Computed values

We ran r²SCAN+rVV10 with HSE06 band edges on the hexagonal PtSb (10-11)/cubic MgSe2 (100) interface (remark: this method failed a lab check: a barrier's change between two metals on one substrate) and found that its Schottky barrier to the conduction band is 1.63 eV and its Schottky barrier to the valence band is 1.04 eV.

When tetragonal Ta2Si (211) on a wurtzite-stannite Cu2ZnSiS4 (110) substrate is calculated with r²SCAN+rVV10, the d_min (film–substrate) is 2.29 Å and the dipole potential step across the interface is -0.135 eV.

When trigonal Co2AlSi2 (11-20) on a hexagonal Ru (0001) substrate is calculated with r²SCAN+rVV10, the work of separation is 4.41 J/m^2, the d_min (film–substrate) is 2.37 Å and the work function difference (Co2AlSi2 minus Ru) is -0.151 eV.

When tetragonal CuAlSe2 (101) on a hexagonal MoSe2 (0001) substrate is calculated with r²SCAN+rVV10, the work of separation is 0.222 J/m^2, the d_min (film–substrate) is 2.52 Å and the dipole potential step across the interface is 0.154 eV.

We ran r²SCAN+rVV10 on I-42d CdSnP2(110) on Fddd Sc2Te3(001) and found that its work of separation is 1.00 J/m^2, its d_min (film–substrate) is 2.70 Å and its dipole potential step across the interface is 0.0911 eV.

When Pm-3n Nb3Sn(100) on Pm-3m CsCl(110) is calculated with r²SCAN+rVV10, the d_min (film–substrate) is 2.56 Å and the dipole potential step across the interface is 1.75 eV.

When GaAlN2 (P3m1) is calculated with HSE, the calculated E_gap is 4.2 eV.

We ran r²SCAN+rVV10 on cubic SrTiO3 (100) on a cubic ScF3 (100) substrate and found that its work of separation is 1.73 J/m^2, its d_min (film–substrate) is 2.11 Å and its dipole potential step across the interface is -3.85 eV.

We ran r²SCAN+rVV10 on Ca4As2S (I-42d) and found that its net magnetization is 0.0 μB per atom.

When Ni2Nb2Si3 (Cmcm) is calculated with r²SCAN, the first-stage gravimetric Cu uptake capacity is 65.6 %.

When BaZnAsF (P4/nmm) is calculated with r²SCAN, the average volume per atom is 21 Å3/atom.

When rhombohedral MoS2 (0001) on an orthorhombic MoO3 (100) substrate is calculated with r²SCAN+rVV10, the work of separation is 0.229 J/m^2, the d_min (film–substrate) is 3.13 Å and the dipole potential step across the interface is -0.976 eV.

We ran r²SCAN+rVV10 on α-W (110) on a tetragonal Sn (100) substrate and found that its work of separation is 3.23 J/m^2, its d_min (film–substrate) is 2.81 Å and its work function difference (W minus Sn) is 0.915 eV.

When the Td-WTe2 (001)/orthorhombic FeP2 (010) interface, coincidence cell 2 is calculated with r²SCAN+rVV10 with HSE06 band edges (remark: this method failed a lab check: a barrier's change between two metals on one substrate), the Schottky barrier to the conduction band is 0.377 eV and the Schottky barrier to the valence band is 1.24 eV.

We ran r²SCAN with HSE06 band edges on Ta3Ag on amorphous ZrO2 (remark: a learned potential made the glass; doubtful) and found that its Schottky barrier to the valence band is 4.00 eV.

We ran r²SCAN+rVV10 with HSE06 band edges on hexagonal CdSe (10-10) on top of marcasite-type OsSb2 (101) and found that its barrier height for holes going from CdSe to OsSb2 is -0.927 eV and its barrier height for electrons going from OsSb2 to CdSe is -0.355 eV.

We ran r²SCAN+rVV10 on RuAl (110) on tungsten carbide-structured MoC (10−11) and found that its work of separation is 4.10 J/m^2, its interfacial work of adhesion (bounded above by 2γ of the metal) is 4.10 J/m^2, its wetting angle θ is 58.8 degrees and its separation between the metal and substrate slabs is 2.11 Å.

We ran r²SCAN+rVV10 with HSE06 band edges on the cubic TiN (100)/cubic ErNiSb (110) interface (remark: this method failed a lab check: a barrier's change between two metals on one substrate; 4f levels left out) and found that its Schottky barrier to the conduction band is 0.354 eV and its Schottky barrier to the valence band is 0.0431 eV.

We ran r²SCAN+rVV10 on cubic GaAs (111)B on a rhombohedral TlSbTe2 (0001) substrate and found that its work of separation is 0.651 J/m^2, its d_min (film–substrate) is 2.66 Å and its dipole potential step across the interface is 0.860 eV.

We ran r²SCAN on Pb2O3 (P21/c) and found that its calculated E_gap is 1.4 eV.

When orthorhombic NiSi (001) on a tetragonal HgCdTe2 (001) [zincblende (100)] substrate, coincidence cell 2 is calculated with r²SCAN+rVV10, the d_min (film–substrate) is 2.49 Å and the dipole potential step across the interface is 0.426 eV.

When P6/mmm NbB2(0001) on F-43m InP(111)B is calculated with r²SCAN+rVV10 with HSE06 band edges (remark: this method failed a lab check: a barrier's change between two metals on one substrate), the Schottky barrier to the conduction band is 0.146 eV and the Schottky barrier to the valence band is 1.24 eV.

We ran r²SCAN+rVV10 on hexagonal GaS (0001) on a monoclinic NdCuS2 (001) substrate and found that its work of separation is 0.248 J/m^2, its d_min (film–substrate) is 3.16 Å and its dipole potential step across the interface is -0.125 eV.

When Fm-3m Ag(110) on Pnma La2TiO5(100) is calculated with r²SCAN+rVV10 (remark: this method failed a lab check: work of separation), the work of separation is 1.05 J/m^2.

When TiO2 (112) [I4_1/amd] on a tetragonal BaWO4 (001) substrate, coincidence cell 2 is calculated with r²SCAN+rVV10, the work of separation is 1.02 J/m^2, the d_min (film–substrate) is 2.21 Å and the dipole potential step across the interface is 1.69 eV.

When orthorhombic NiSi (001) on a cubic PbS (110) substrate is calculated with r²SCAN+rVV10 (remark: this method failed a lab check: work of separation), the work of separation is 1.42 J/m^2.

When orthorhombic BaTiO3 (010) on an orthorhombic InS (010) substrate is calculated with r²SCAN+rVV10, the work of separation is 1.03 J/m^2, the d_min (film–substrate) is 2.13 Å and the dipole potential step across the interface is -2.36 eV.

When trigonal Ge2Sb2Te5 (0001) on an orthorhombic KAuO2 (001) substrate is calculated with r²SCAN+rVV10, the work of separation is 0.273 J/m^2, the d_min (film–substrate) is 3.61 Å and the dipole potential step across the interface is 2.43 eV.

When cubic SnTe (110) on an α-SrTa2O6 (001) substrate is calculated with r²SCAN+rVV10, the work of separation is 0.565 J/m^2, the d_min (film–substrate) is 2.18 Å and the dipole potential step across the interface is 0.905 eV.

When Fm-3m Au(111) on Pnma GeSe(100) is calculated with r²SCAN+rVV10 with HSE06 band edges (remark: this method failed a lab check: a barrier's change between two metals on one substrate), the Schottky barrier to the conduction band is 0.814 eV and the Schottky barrier to the valence band is 0.517 eV.

When bcc Nb (100) on a tetragonal ZnGa2S4 (100) substrate is calculated with r²SCAN+rVV10, the d_min (film–substrate) is 2.39 Å and the dipole potential step across the interface is -2.15 eV.

When hexagonal LaZn5 (10-10) on an orthorhombic LaScO3 (100) substrate is calculated with r²SCAN+rVV10, the d_min (film–substrate) is 2.23 Å and the dipole potential step across the interface is 0.769 eV.